r2SCAN+U gives nickel titanium trioxide (space group P1) a modulus of rigidity of 89.9 GPa, a Young's modulus (Y) of 235 GPa, a transverse contraction ratio of 0.30, a ρ_calc of 5.07 g/cm3, a bulk modulus B of 199 GPa and a universal elastic anisotropy (AU) of 0.06. Experimentally, NiTiO3 (hexagonal, R-3) has a density of 5 g/cm³ (298 K).
r2SCAN gives rhombohedral neodymium oxide fluoride a modulus of rigidity of 62.0 GPa, a Young's modulus (Y) of 161 GPa, a transverse contraction ratio of 0.30, a ρ_calc of 6.63 g/cm3, a bulk modulus B of 133 GPa and a universal elastic anisotropy (AU) of 0.17. Measurements on NdOF (phase not stated) find a density of 6.69 g/cm³.